Simulation summary

the reaction HCOOH* → CHOH* + O* on Ru(0001) precovered with 1.3 PhEt per nm² (1.59 nm² cell, PhEt: ethylbenzene) was studied in rev-vdW-DF2 (remark: this method missed its lab check on clean surfaces' barriers; any barrier to entering the layer is left out), where its saddle-point energy with respect to the gaseous reactant equals -0.24 eV.
Within r2SCAN+rVV10//rev-vdW-DF2, N2H4* dissociation to NH2NH* + H* on CH2CHCH2/Mo(110) with 2.7 CH2CHCH2 species/nm² (slab cell with a surface area of 1.12 nm²) (remark: the same calculation in rev-vdW-DF2 missed its lab check on clean surfaces' barriers; any barrier to entering the layer is left out) is found to have a saddle-point energy with respect to the gaseous reactant of -0.61 eV.
the reaction Ni(tmeda)Cl2* → Ni(CH3N(CH2)CH2CH2N(CH3)CH3)Cl2* + H* on Al/Ni-terminated NiAl(110) precovered with 12.2 Al per nm² (1.64 nm² cell, tmeda: tetramethylethylenediamine) was studied in RPBE//rev-vdW-DF2 (remark: only an estimate, as no saddle converged; may be bound too weakly, as this method favours another spin), where its saddle-point energy with respect to the gaseous reactant equals 0.65 eV.
Within rev-vdW-DF2, the reaction Si3H8* → SiH3SiH2SiH2* + H* on Si-terminated tetragonal MoSi2(112) precovered with 12.1 O per nm² (1.24 nm² cell) (remark: this method missed its lab check on clean surfaces' barriers; the layer has a lower arrangement that the search missed; the surface itself rearranges; may include a further rebuilding of the surface; any barrier to entering the layer is left out; the saddle is mainly another motion than the bond's breaking) is found to have a saddle-point energy with respect to the gaseous reactant of -0.01 eV.
Within RPBE//rev-vdW-DF2, SiHCl3* dissociation into SiCl3* and H* on the Si-terminated C49-TiSi2(021) surface (a < c < b) is found to have a saddle-point energy with respect to the gaseous reactant of 0.70 eV.
the elementary step RhCl(PF3)2* → RhCl(PF3)* + PF3* over Rh(111) in the presence of 3.8 preadsorbed NH species per nm² (slab cell with a surface area of 1.57 nm²) was studied in rev-vdW-DF2 (remark: this method missed its lab check on clean surfaces' barriers), where its saddle-point energy with respect to the gaseous reactant equals -3.05 eV and its difference in gas-referenced transition-state energy between the covered and clean surfaces (covered − clean) equals 0.15 eV.
CH3OH* → CH2OH* + H* on Ir(111) already carrying 13.6 × 10¹⁴ F adatoms/cm² (slab cell with a surface area of 1.03 nm²) was studied in RPBE//rev-vdW-DF2 (remark: any barrier to entering the layer is left out), where its saddle-point energy with respect to the gaseous reactant equals 0.05 eV.
Within RPBE//rev-vdW-DF2, the reaction Si2Cl6* → SiCl2SiCl3* + Cl* on Si-terminated TiSi(210) (axes b < c < a) (remark: DFT didn't follow the whole path; the saddle is mainly another motion than the bond's breaking) is found to have a saddle-point energy with respect to the gaseous reactant of 0.82 eV.
Within rev-vdW-DF2, the reaction SiI3OC(CH3)(CHC(CH3)(O))* → SiI2OC(CH3)(CHC(CH3)(O))* + I* on Si-terminated IrSi(011) (axes b < a < c) (remark: this method missed its lab check; the barrier may be too low, as DFT didn't follow the whole path) is found to have a saddle-point energy with respect to the gaseous reactant of -2.19 eV.
Within RPBE//rev-vdW-DF2, the reaction AlH3(N(CH3)3)* → AlH2(N(CH3)3)* + H* on Al/Sc-terminated Al3Sc(111) precovered with 10.3 Sc per nm² (slab cell with a surface area of 1.16 nm²) (remark: the saddle has no imaginary mode on a rigid slab) is found to have a saddle-point energy with respect to the gaseous reactant of -1.78 eV.
Within rev-vdW-DF2, the reaction Al(C2H5)3* → Al(C2H5)2* + C2H5* on Al-terminated θ-CuAl2(001) precovered with 2.2 dmap per nm² (1.83 nm² cell, dmap: 1-dimethylamino-2-propoxide) (remark: this method missed its lab check on clean surfaces' barriers; the layer rearranges into a higher form than its reference, and a lower one may exist) is found to have a saddle-point energy with respect to the gaseous reactant of -0.07 eV.
the reaction SiH3OC(CH3)(CHC(CH3)(O))* → acac* + SiH3* on Si-terminated CoSi2(111) (acac: acetylacetonate) was studied in optB88-vdW//rev-vdW-DF2 (remark: the same calculation in rev-vdW-DF2 missed its lab check), where its saddle-point energy with respect to the gaseous reactant equals -0.53 eV.